First-principles data

r²SCAN predicts that Ni3Cu3Al2 (space group R-3m) (on the lattice of Ni3Cu3Sn2) has a theoretical band gap of 0.00 eV.

rSCAN gives LaGa6 (space group Pm-3m) a theoretical band gap of 0.00 eV.

PBE0 gives Li6PBi (space group P-6m2) (-0.75% biaxial strain in the (0001) plane) a theoretical band gap of 1.27 eV.

GW (G0W0 from PBEsol) gives Ga<sub>2</sub>Al<sub>2</sub>P<sub>3</sub>As (space group Amm2, no. 38) (uniaxial [010] strain of +2.4%) a theoretical band gap of 1.94 eV.

GW (G0W0 from PBE) predicts that zinc-blende Si<sub>0.5</sub>Ge<sub>0.5</sub> (space group F-43m, no. 216) (+2.4% (110) biaxial strain) has a theoretical band gap of 0.86 eV. In experiments on Si0.5Ge0.5 (alloy, amorphous), the optical gap is 1.45 eV (film, hydrogenated a-Si,Ge:H, about 50 at.% Ge, glow discharge, Tauc plot).

PBE0 gives CdMnS2 (space group Cm) (+2.4% uniaxial strain along [100]) a theoretical band gap of 3.25 eV. Measurements on unstrained Mn0.5Cd0.5S (alloy) find an optical gap of 2.24 eV (powder, direct-gap plot, (αhν)^2, diffuse reflectance Tauc plot).

HSE06@PBE predicts that silver diphosphide (AgP<sub>2</sub>) (space group P2<sub>1</sub>/c, no. 14) (-1% (001) biaxial strain) (remark: doubtful: the k-points may have missed a band edge, or a crossing of bands) has a theoretical band gap of 1.40 eV.

HSEsol gives SnZnO2 (space group P3m1) a theoretical band gap of 0.68 eV.